Relaxed structures from a DFT study of an O vacancy near the interface of Al2O3 on In-terminated InAs(001)

They can include metastable forms and reference structures, such as a clean host or a free molecule. Learned potentials proposed many of the starting structures, and made any amorphous part.

A periodic cell (Al62As40H2In48O103), relaxed in r2SCAN:
255
Lattice="12.2171 0 0 0 12.2171 0 -0.1269 -0.2775 28.9809" pbc="T T T"
O 10.081 9.986 0.03
In 2.695 0.134 0.339
In 11.911 9.011 0.448
In 9.179 11.949 0.393
In 6.199 2.881 0.519
In 8.947 6.101 0.52
In 6.313 8.795 0.546
As 1.435 4.211 1.456
As 4.459 7.311 1.626
As 10.739 1.294 1.846
As 4.428 1.455 1.843
As 1.444 10.53 1.759
As 7.483 10.663 1.933
As 7.561 4.495 2.04
As 10.632 7.383 2.041
In 0.075 5.792 3.234
In 3.002 8.937 3.19
In 9.192 2.887 3.329
In 2.898 2.993 3.323
In 9.075 9.052 3.345
In 5.941 6 3.423
In 0.015 12.035 3.411
In 5.921 12.115 3.418
As 7.575 1.395 4.848
As 1.507 7.42 4.789
As 4.453 10.465 4.844
As 1.493 1.397 4.903
As 4.442 4.439 4.918
As 10.715 4.393 4.863
As 7.538 7.526 4.877
As 10.633 10.531 4.893
In 9.11 5.951 6.314
In 12.163 8.936 6.343
In 6.041 2.908 6.386
In 12.156 2.87 6.441
In 6.037 9.028 6.418
In 2.995 12.041 6.39
In 9.078 12.064 6.395
In 2.972 5.986 6.458
As 4.531 1.352 7.917
As 10.59 1.372 7.942
As 7.579 4.451 7.887
As 10.614 7.441 7.903
As 1.444 10.513 7.881
As 1.444 4.42 7.96
As 4.548 7.489 7.961
As 7.553 10.559 7.956
In 2.99 2.877 9.441
In 9.068 2.926 9.449
In 9.087 8.982 9.431
In 3.031 9.071 9.422
In 12.13 12.033 9.414
In 6.066 5.932 9.482
In 12.085 5.898 9.479
In 6.05 12.098 9.51
As 1.501 7.463 10.832
As 10.616 10.525 10.946
As 1.421 1.363 10.961
As 7.561 1.45 11.033
As 4.537 4.356 10.984
As 7.589 7.463 11.01
As 4.49 10.599 11.027
As 10.571 4.376 11.073
In 0.032 8.992 12.345
In 2.962 5.935 12.386
In 6.027 9.004 12.496
In 9.112 12.088 12.469
In 2.969 -0.046 12.556
In 12.107 2.8 12.569
In 9.107 5.979 12.616
In 6.02 2.904 12.651
As 4.38 7.498 13.905
As 10.836 7.501 13.9
As 7.495 10.657 13.935
As 1.442 4.425 13.973
As 1.413 10.565 13.967
As 10.655 1.22 14.19
As 4.458 1.388 14.226
As 7.465 4.532 14.205
In 9.218 9.159 15.159
In 8.783 2.595 15.385
In 3.182 3.289 15.541
In 0.008 5.946 15.533
In 2.932 9.135 15.523
In 5.719 6.008 15.639
H 8.249 7.719 15.657
In 12.017 11.67 15.723
In 5.894 11.88 15.725
O 7.208 1.33 16.015
O 4.735 10.091 16.118
O 11.002 9.904 16.267
O 4.003 5.015 16.526
O 10.885 5.129 16.762
O 6.383 7.553 16.92
O 1.385 6.715 16.999
O 3.771 7.708 17.138
O 1.173 0.081 17.234
Al 5.161 8.77 17.218
O 8.297 9.822 17.269
O 2.381 2.617 17.357
O 8.934 2.677 17.435
O 1.74 9.635 17.486
Al 3.029 6.108 17.6
O 9.743 7.737 17.609
Al 7.952 8.078 17.58
Al 7.261 1.365 17.784
O 11.46 1.808 17.817
O 8.151 5.351 17.841
Al 9.799 5.962 17.761
O 6.014 0.081 17.95
Al 10.738 9.203 17.858
Al 0.925 1.688 17.954
Al 1.328 8.08 18.137
Al 1.849 11.153 18.393
O 8.661 0.473 18.461
Al 8.663 10.964 18.537
Al 8.215 3.79 18.585
O 5.691 9.634 18.613
Al 9.982 1.766 18.729
O 6.724 2.799 18.744
O 10.427 10.675 18.804
O 11.996 8.464 18.92
O 3.419 11.495 18.921
Al 2.934 3.144 18.973
O 2.606 4.881 18.973
Al 5.094 11.247 19.003
O 2.429 7.364 19.314
O 7.551 7.731 19.307
O 5.509 5.139 19.44
O 10.035 5.902 19.504
O 1.596 2.141 19.624
O 9.212 3.063 19.878
Al 6.38 6.518 19.891
O 0.777 11.55 19.884
O 8.028 10.245 19.969
O 4.234 2.643 20.082
Al 5.793 3.552 20.053
Al 6.564 9.17 20.196
Al 11.184 11.528 20.158
O 10.61 0.953 20.324
Al 1.947 5.709 20.445
O 0.238 6.194 20.358
O 5.267 7.83 20.366
O 11.558 3.403 20.524
Al 11.142 5.049 20.556
Al 11.629 7.833 20.57
Al 3.559 7.928 20.55
O 5.535 10.792 20.776
Al 9.078 6.616 20.867
O 9.885 8.172 20.967
Al 0.856 2.825 21.077
O 7.469 6.072 21.235
O 2.968 9.434 21.24
Al 1.522 -0.028 21.423
Al 10.097 2.411 21.388
Al 8.925 9.745 21.439
O 3.101 6.531 21.515
O 10.596 10.557 21.526
O 3.283 0.099 21.615
Al 4.229 1.645 21.628
O 6.692 3.584 21.582
O 1.732 4.26 21.613
O 5.927 1.084 21.652
O 10.125 5.531 21.897
O 7.348 8.815 21.931
Al 4.071 10.669 21.936
O 0.273 8.314 21.968
O 0.827 1.428 22.14
Al 6.594 11.734 22.249
O 8.768 1.685 22.361
O 8.275 11.157 22.388
Al 1.638 9.362 22.498
O 0.828 10.962 22.464
Al 7.068 2.174 22.611
Al 7.089 5.142 22.706
O 3.829 2.699 22.918
O 10.974 3.01 22.972
O 5.287 5.166 23.009
Al 4.048 6.418 22.971
Al 11.404 10.798 23.101
O 4.826 7.933 23.191
O 5.35 10.943 23.183
Al 1.544 4.633 23.408
O 0.152 5.646 23.447
Al 6.541 8.163 23.376
Al 8.975 0.216 23.471
O 10.845 0.246 23.517
O 8.455 4.336 23.529
Al 10.46 4.963 23.608
O 2.993 10.437 23.606
Al 12.065 1.735 23.685
O 7.143 0.576 23.784
Al 0.014 7.46 23.827
O 1.757 8.275 23.837
Al 4.783 3.72 23.915
O 7.246 6.624 23.935
O 2.896 5.625 24.09
O 6.334 2.838 24.195
O 11.442 9.43 24.2
O 1.103 3.177 24.304
O 10.464 6.741 24.305
Al 4.25 11.341 24.453
O 6.576 9.069 24.973
O 8.93 11.387 25
O 4.496 0.718 25.065
Al 8.343 3.623 25.13
Al 2.597 9.23 25.08
O 0.577 0.963 25.289
Al 6.467 1.264 25.324
O 10.066 4.145 25.363
Al 7.496 10.464 25.527
O 4.481 4.418 25.556
Al 7.258 6.378 25.715
O 0.366 7.594 25.697
Al 3.6 6.023 25.771
O 3.476 7.845 25.809
O 4.2 10.193 25.786
O 8.18 1.98 25.873
Al 1.327 2.511 25.916
Al 11.913 9.319 25.923
Al 10.401 6.891 26.035
O 1.368 10.219 26.007
Al 5.14 8.465 26.108
O 7.243 4.614 26.164
O 6.444 11.724 26.213
O 5.618 6.762 26.29
O 8.672 7.091 26.476
O 11.315 10.978 26.529
Al 0.628 11.829 26.452
Al 4.107 1.366 26.666
Al 9.628 11.298 26.656
O 5.673 2.194 26.771
O 2.763 2.34 26.8
Al 5.663 3.988 26.765
Al 10.906 4.036 26.894
O 10.674 8.433 26.935
O 2.381 5.693 27.05
O 11.426 5.731 27.03
O 8.402 9.986 26.951
O 0.24 3.222 27.079
Al 0.805 6.616 27.123
Al 5.131 10.95 27.127
Al 8.785 1.643 27.528
O 5.527 9.34 27.686
O 4.072 -0.059 27.772
Al 9.063 8.579 27.774
O 10.125 2.724 27.853
O 0.962 0.375 28.034
H 9.286 4.957 28.084
O 5.055 4.242 28.399
O 0.963 7.582 28.523
O 7.624 1.427 28.792
In 12.052 2.099 28.867
O 7.967 7.677 28.898
In 3.186 5.169 28.975

A periodic cell (Al62As40H2In48O103, charge +2), relaxed in r2SCAN:
255
Lattice="12.2171 0 0 0 12.2171 0 -0.1269 -0.2775 28.9809" pbc="T T T"
In 3.326 5.437 0.042
In 11.664 9.392 0.343
In 2.639 0.102 0.365
In 6.153 2.8 0.506
In 6.263 8.751 0.479
In 8.971 6.103 0.555
In 8.972 12.107 0.845
As 1.398 4.247 1.445
As 4.42 7.329 1.644
As 4.405 1.408 1.849
As 1.346 10.576 1.789
As 10.743 1.475 1.882
As 10.583 7.588 1.944
As 7.537 4.458 1.987
As 7.37 10.525 2.057
In 0.039 5.948 3.168
In 2.948 8.972 3.206
In 2.883 3.012 3.318
In 9.172 2.988 3.426
In 5.908 5.973 3.404
In 12.188 12.113 3.444
In 9.037 9.028 3.505
In 5.887 12.119 3.504
As 1.483 7.458 4.802
As 1.481 1.443 4.915
As 7.573 1.416 4.866
As 4.423 4.439 4.919
As 10.726 4.529 4.851
As 7.484 7.472 4.919
As 4.394 10.481 4.879
As 10.617 10.579 4.926
In 6.028 2.922 6.412
In 12.153 2.953 6.434
In 9.102 5.98 6.393
In 6.009 9.04 6.439
In 12.156 8.982 6.38
In 2.965 12.08 6.435
In 9.067 12.097 6.444
In 2.96 6.002 6.464
As 4.533 1.368 7.943
As 10.605 1.421 7.931
As 7.575 4.45 7.913
As 10.62 7.482 7.939
As 1.44 10.538 7.915
As 1.449 4.452 7.979
As 4.536 7.497 7.969
As 7.546 10.565 7.965
In 3.043 9.089 9.444
In 12.125 12.074 9.433
In 3.003 2.908 9.469
In 9.08 2.936 9.473
In 12.1 5.931 9.515
In 6.07 5.952 9.497
In 9.093 9.019 9.473
In 6.06 12.105 9.537
As 1.526 7.491 10.86
As 1.438 1.379 10.967
As 4.557 4.385 11.005
As 7.597 7.477 11.022
As 4.515 10.597 11.049
As 10.634 10.555 10.977
As 7.591 1.444 11.052
As 10.594 4.378 11.078
In 2.995 5.971 12.418
In 0.075 9.035 12.378
In 9.154 -0.098 12.526
In 6.04 8.997 12.535
In 2.972 -0.055 12.554
In 12.135 2.808 12.588
In 6.066 2.927 12.649
In 9.124 5.98 12.604
As 10.901 7.456 13.874
As 1.469 4.444 13.968
As 4.42 7.493 13.976
As 1.454 10.582 14.021
As 7.556 10.627 13.962
As 10.748 1.211 14.239
As 4.463 1.42 14.179
As 7.536 4.518 14.21
In 9.344 9.135 15.115
In 8.91 2.629 15.418
In 3.181 3.283 15.533
In 0.051 5.936 15.568
In 2.963 9.141 15.585
In 5.918 11.938 15.605
In 5.794 5.948 15.657
H 8.326 7.738 15.659
O 7.311 1.353 15.947
In 12.105 11.664 15.852
O 4.748 10.123 16.194
O 11.133 9.844 16.25
O 4.03 4.997 16.503
O 10.994 4.997 16.792
O 6.471 7.518 16.904
O 1.443 6.758 17.004
O 3.86 7.694 17.249
Al 5.257 8.743 17.197
O 1.412 0.056 17.298
O 8.645 9.708 17.345
O 2.339 2.658 17.35
O 9.028 2.652 17.489
Al 8.076 7.982 17.536
O 1.834 9.631 17.548
Al 3.085 6.103 17.572
O 9.858 7.592 17.573
Al 7.266 1.391 17.707
O 8.185 5.276 17.748
Al 9.857 5.841 17.736
O 5.904 0.212 17.778
Al 10.672 9.193 17.831
O 11.468 1.532 17.861
Al 0.95 1.633 17.962
Al 1.316 8.096 18.175
O 8.588 0.44 18.466
O 6.002 9.666 18.469
Al 1.981 11.108 18.496
O 6.709 2.842 18.636
Al 8.255 3.763 18.613
Al 8.799 10.955 18.562
Al 9.969 1.677 18.781
O 10.561 10.746 18.759
Al 5.275 11.22 18.821
O 11.976 8.495 18.938
Al 2.877 3.196 18.966
O 2.584 4.938 18.957
O 3.58 11.173 19.243
O 5.44 5.23 19.282
O 7.652 7.685 19.286
O 2.35 7.433 19.433
O 9.936 5.747 19.502
O 1.571 2.151 19.607
Al 6.344 6.571 19.791
Al 5.712 3.627 19.866
O 0.863 11.583 19.9
O 4.207 2.679 20.045
O 9.1 2.923 19.969
O 8.214 10.19 19.975
Al 6.705 9.195 20.134
Al 11.266 11.508 20.167
O 5.279 7.942 20.252
O 10.575 0.89 20.398
Al 1.917 5.786 20.423
O 0.165 6.2 20.399
O 11.477 3.371 20.5
Al 11.087 5.024 20.584
Al 11.689 7.892 20.612
Al 3.574 7.964 20.606
O 5.8 10.936 20.568
Al 9.025 6.609 20.806
Al 0.791 2.827 21.025
O 9.937 8.102 21.018
O 7.396 6.072 21.153
O 3.051 9.484 21.337
Al 4.141 10.906 21.284
Al 1.532 0.037 21.448
O 6.502 3.648 21.425
O 3.277 0.259 21.539
Al 10.008 2.31 21.465
O 1.685 4.262 21.532
O 3.14 6.511 21.521
Al 8.997 9.711 21.481
O 10.673 10.496 21.512
Al 4.275 1.773 21.674
O 5.964 1.141 21.877
O 10.019 5.445 21.927
O 7.377 8.795 21.875
O 0.403 8.325 22.003
O 0.784 1.464 22.13
O 0.86 10.999 22.438
Al 6.615 11.723 22.354
O 8.336 11.087 22.473
O 8.662 1.559 22.554
Al 7.101 2.442 22.571
Al 6.954 5.174 22.595
Al 1.767 9.434 22.654
O 3.676 2.791 22.939
O 5.1 10.945 22.858
O 10.916 2.98 22.978
Al 4.023 6.402 23.013
O 5.234 5.126 23.087
Al 11.461 10.806 23.079
O 4.863 7.873 23.21
Al 1.564 4.542 23.317
Al 6.563 8.203 23.34
O 8.029 3.99 23.358
O 0.206 5.625 23.401
O 10.847 0.217 23.53
Al 10.677 5.025 23.551
Al 8.992 0.086 23.659
Al 12.042 1.704 23.674
Al 0.07 7.504 23.735
O 7.277 6.59 23.826
O 2.755 10.427 23.855
Al 4.712 3.688 23.977
O 1.794 8.196 23.952
O 7.083 0.018 24.13
O 2.821 5.567 24.074
O 6.134 2.592 24.191
O 10.543 6.802 24.175
O 11.559 9.438 24.173
O 1.02 3.168 24.271
Al 4.187 11.252 24.294
O 6.618 9.226 24.836
Al 8.301 3.558 25.012
O 4.458 0.585 25.084
O 9.981 4.216 25.201
Al 2.683 9.184 25.183
O 0.63 0.928 25.265
Al 6.329 1.148 25.345
O 9.104 11.338 25.287
Al 7.433 10.721 25.47
O 4.456 4.544 25.612
Al 7.292 6.25 25.564
O 0.188 7.588 25.747
O 4.319 10.132 25.707
O 8.124 1.945 25.793
Al 3.315 5.961 25.754
O 3.622 7.726 25.83
Al 1.292 2.499 25.869
Al 10.536 6.998 25.899
Al 12.048 9.368 25.883
O 7.19 4.513 26.07
Al 5.269 8.496 26.086
O 1.476 10.137 26.182
O 8.786 6.832 26.258
O 6.075 7.015 26.482
O 11.431 10.966 26.454
Al 0.709 11.819 26.46
O 6.424 11.815 26.488
Al 4.022 1.318 26.643
O 2.774 2.43 26.69
O 5.603 2.178 26.816
Al 5.61 3.978 26.785
Al 10.843 4.073 26.764
O 10.368 8.664 26.788
Al 9.779 10.514 26.811
O 8.092 9.821 26.941
O 0.162 3.231 26.986
O 11.339 5.757 27.008
O 2.214 5.745 27.128
Al 5.051 10.949 27.139
Al 0.672 6.67 27.228
Al 8.554 8.207 27.308
Al 8.612 1.904 27.451
O 3.906 -0.096 27.734
O 10.051 2.763 27.725
O 5.377 9.355 27.751
O 0.972 0.45 28.021
H 9.229 4.964 28.092
O 5.046 4.238 28.428
O 0.654 7.87 28.428
O 10.048 10.62 28.617
O 7.739 1.231 28.75
In 12.066 2.153 28.819
O 7.941 7.63 28.823

A periodic cell (Al62As40H2In48O103, charge +2), relaxed in r2SCAN:
255
Lattice="12.2171 0 0 0 12.2171 0 -0.1269 -0.2775 28.9809" pbc="T T T"
In 3.338 5.44 0.05
In 11.712 9.517 0.321
In 2.648 0.125 0.376
In 6.163 2.802 0.459
In 8.986 6.092 0.508
In 6.276 8.749 0.491
In 8.982 12.11 0.847
As 1.417 4.245 1.444
As 4.433 7.329 1.653
As 4.433 1.419 1.846
As 10.677 7.58 1.827
As 1.404 10.57 1.81
As 10.782 1.464 1.863
As 7.561 4.448 1.954
As 7.395 10.517 2.06
In 0.053 5.939 3.174
In 2.99 8.957 3.249
In 2.91 3.014 3.322
In 9.196 2.973 3.398
In 5.939 5.957 3.392
In 9.11 8.998 3.437
In -0.014 12.105 3.448
In 5.91 12.118 3.502
As 10.73 4.521 4.837
As 1.491 7.448 4.808
As 1.5 1.438 4.906
As 7.593 1.417 4.856
As 4.446 4.443 4.916
As 7.529 7.473 4.873
As 4.422 10.487 4.888
As 10.633 10.559 4.909
In 6.041 2.914 6.411
In 12.162 2.943 6.423
In 9.107 5.974 6.384
In 6.045 9.024 6.422
In 12.162 8.973 6.389
In 2.971 12.075 6.441
In 9.076 12.08 6.43
In 2.973 5.993 6.47
As 4.538 1.364 7.937
As 10.61 1.412 7.915
As 7.578 4.45 7.907
As 10.619 7.472 7.935
As 1.445 10.53 7.914
As 1.452 4.44 7.971
As 4.555 7.494 7.955
As 7.554 10.558 7.957
In 3.051 9.077 9.441
In 12.123 12.066 9.431
In 3.001 2.896 9.469
In 9.079 2.924 9.463
In 6.066 5.942 9.505
In 12.094 5.912 9.508
In 9.088 9.006 9.475
In 6.056 12.094 9.533
As 1.526 7.467 10.841
As 1.433 1.371 10.965
As 7.575 1.447 11.039
As 4.554 4.366 11.007
As 7.584 7.475 11.027
As 4.512 10.591 11.047
As 10.62 10.555 10.969
As 10.581 4.37 11.072
In 0.053 9.004 12.344
In 2.983 5.947 12.418
In 9.125 -0.099 12.515
In 2.974 -0.054 12.559
In 12.118 2.796 12.583
In 9.098 5.962 12.609
In 6.034 9.002 12.553
In 6.051 2.908 12.673
As 10.866 7.454 13.859
As 1.451 4.422 13.967
As 4.402 7.481 13.961
As 1.442 10.547 13.968
As 7.526 10.659 13.97
As 10.69 1.229 14.226
As 4.463 1.393 14.213
As 7.505 4.517 14.231
In 9.285 9.12 15.096
In 8.869 2.636 15.468
In 3.165 3.266 15.543
In -0.008 5.903 15.54
H 8.215 7.783 15.638
In 2.939 9.126 15.566
In 5.748 5.956 15.679
In 12.032 11.624 15.723
In 5.898 11.91 15.702
O 7.272 1.348 16.004
O 4.76 10.067 16.121
O 11.031 9.856 16.238
O 3.995 4.99 16.514
O 10.841 5.002 16.694
O 1.381 6.695 16.987
O 6.424 7.5 16.971
O 1.191 0.048 17.222
O 3.808 7.685 17.209
Al 5.207 8.744 17.215
O 2.339 2.602 17.351
O 8.574 9.736 17.4
O 8.97 2.674 17.528
O 9.779 7.603 17.536
O 1.722 9.595 17.466
Al 3.031 6.088 17.588
Al 8.014 8.028 17.581
Al 9.776 5.85 17.715
Al 7.249 1.373 17.769
O 8.103 5.288 17.842
Al 10.598 9.205 17.828
O 5.958 0.132 17.88
O 11.43 1.708 17.906
Al 0.901 1.639 17.952
Al 1.25 8.059 18.124
Al 1.851 11.109 18.382
O 8.607 0.466 18.512
O 5.896 9.661 18.514
Al 8.735 10.975 18.623
O 6.68 2.813 18.705
Al 8.203 3.76 18.668
Al 9.953 1.717 18.82
O 10.496 10.716 18.819
O 11.92 8.458 18.901
Al 5.132 11.214 18.917
O 3.442 11.362 18.898
Al 2.882 3.13 18.968
O 2.566 4.874 18.959
O 5.406 5.201 19.319
O 2.336 7.367 19.344
O 7.646 7.708 19.331
O 9.961 5.793 19.475
O 1.566 2.108 19.614
Al 6.347 6.544 19.769
Al 5.681 3.609 19.919
O 0.816 11.556 19.888
O 9.101 2.96 20.014
O 4.201 2.62 20.07
O 8.102 10.268 20.053
Al 6.611 9.212 20.189
Al 11.233 11.503 20.201
O 5.265 7.88 20.258
O 10.564 0.896 20.427
Al 1.903 5.737 20.414
O 0.162 6.18 20.389
O 11.489 3.364 20.541
Al 3.553 7.925 20.508
Al 11.069 5.012 20.562
Al 11.64 7.858 20.57
O 5.562 10.794 20.663
Al 8.997 6.625 20.77
Al 0.81 2.804 21.036
O 9.903 8.12 20.998
O 7.388 6.051 21.145
O 3.011 9.435 21.227
Al 1.571 -0.005 21.407
Al 10.03 2.32 21.491
O 6.492 3.639 21.471
O 3.107 6.522 21.495
Al 8.976 9.715 21.505
O 3.336 0.135 21.588
O 1.694 4.25 21.552
O 10.667 10.496 21.561
Al 4.303 1.678 21.674
Al 4.146 10.714 21.782
O 6.021 1.113 21.906
O 9.997 5.443 21.893
O 7.359 8.804 21.913
O 0.336 8.329 21.962
O 0.828 1.429 22.131
Al 1.727 9.391 22.523
O 0.89 10.981 22.457
Al 6.737 11.783 22.47
O 8.691 1.561 22.586
Al 7.131 2.452 22.609
Al 6.94 5.182 22.602
O 8.391 11.073 22.572
O 3.731 2.714 22.933
O 10.936 2.973 23.008
Al 4.004 6.436 22.988
O 5.205 5.142 23.084
Al 11.489 10.774 23.127
O 5.346 10.933 23.09
O 4.846 7.917 23.202
Al 1.527 4.597 23.318
O 8.049 4.019 23.379
O 0.163 5.661 23.375
Al 6.554 8.223 23.374
Al 10.644 5.06 23.529
O 10.9 0.208 23.57
O 3.022 10.41 23.583
Al 9.067 0.105 23.723
Al 12.085 1.706 23.673
Al 0.018 7.563 23.712
O 7.234 6.597 23.837
O 1.811 8.251 23.861
Al 4.713 3.677 23.958
O 2.797 5.617 24.069
O 10.457 6.819 24.126
O 7.194 0.103 24.211
O 6.163 2.619 24.231
O 1.062 3.196 24.267
O 11.602 9.431 24.253
Al 4.274 11.322 24.388
O 6.643 9.201 24.919
Al 8.317 3.604 25.042
Al 2.758 9.22 25.023
O 4.488 0.656 25.132
O 9.996 4.268 25.235
O 0.644 0.97 25.275
O 9.162 11.343 25.349
Al 6.385 1.199 25.409
Al 7.478 10.728 25.533
O 4.418 4.533 25.602
Al 7.24 6.267 25.573
O 0.185 7.494 25.582
Al 3.325 6 25.744
O 4.308 10.166 25.727
Al 10.482 7.012 25.848
O 3.608 7.772 25.771
O 8.156 2.004 25.854
Al 1.318 2.542 25.871
Al -0.021 9.277 26.044
O 1.583 10.243 25.958
O 7.173 4.536 26.076
Al 5.258 8.494 26.109
O 8.733 6.838 26.259
Al 0.752 11.825 26.416
O 5.963 6.951 26.482
O 6.427 11.822 26.508
O 11.531 10.89 26.569
Al 4.043 1.356 26.698
O 2.779 2.451 26.735
O 10.322 8.64 26.738
Al 5.596 4.023 26.782
Al 10.872 4.138 26.795
Al 9.845 10.482 26.816
O 5.628 2.213 26.884
O 0.203 3.308 26.984
O 8.114 9.852 27.007
O 11.334 5.844 27.066
Al 0.67 6.771 27.127
O 2.219 5.865 27.157
Al 5.061 10.953 27.172
Al 8.579 8.223 27.314
Al 8.68 1.942 27.494
O 3.937 -0.076 27.766
O 10.127 2.788 27.762
O 0.536 8.385 27.825
O 5.375 9.349 27.761
O 1.01 0.455 28
H 9.198 4.942 28.032
O 5.041 4.278 28.429
O 10.065 10.61 28.639
O 7.783 1.238 28.758
In -0.105 2.166 28.794
O 7.937 7.617 28.812
